DFT results

HSE06 gives Co3NCl2I [Pm] a density of states within about 0.2 eV of the Fermi energy of 0.060 states/eV per atom, an electron spin polarization in an energy window around EF of 98.93 % and a highest spin magnetic moment among all atomic sites of 2.276 Bohr magnetons.

r2SCAN predicts that AuCaB [#187] has a density of states within about 0.2 eV of the Fermi energy of 0.592 states/eV per atom, an orientationally averaged unscreened plasma frequency of 6.549 eV, an in-plane Drude plasma frequency of 7.613 eV, a Drude plasma energy ħω_p along the c axis of 3.571 eV, a directionally averaged resistivity–mean free path product of 9.155 10⁻¹⁶ Ω m² and a bulk resistivity × MFP, basal plane of 7.252 10⁻¹⁶ Ω m².

SCAN gives Ga2Al2N3Sb [Cmm2] a density of states within about 0.2 eV of the Fermi energy of 0.301 states/eV per atom.

PBEsol gives In2Ag2Sb [#164] a density of states within about 0.2 eV of the Fermi energy of 0.462 states/eV per atom, an elastic stiffness c11 of 61.91 GPa, an elastic stiffness c12 of 64.72 GPa, an elastic stiffness c13 of 61.01 GPa, an elastic stiffness c33 of 60.82 GPa and an elastic stiffness c44 of 11.46 GPa.